Compound & Symmetry & Theory & Result \\
\hline
In2AlGaO6 & Cm & PBEsol & mean distance from Ga to its 4 nearest neighbours 1.881 Å; mean distance from Al to its 4 nearest neighbours 1.928 Å \\
Y2AlGa3N6 & P1 & PBEsol & mean distance from Ga to its 4 nearest neighbours 1.951 Å \\